Calculated properties

formula & symmetry & functional & incompressibility [GPa] \\
\hline
Te20O41 & P1 & DFT-r2SCAN & 25 \\
BiAlSn2O8 & Immm & DFT-r2SCAN & 193 \\
Sr2YFe3O8 & P4/mmm & r²SCAN+U & 149 \\
Mg4CuZn4AlSi10P20 & I-4 & DFT-r2SCAN & 88 \\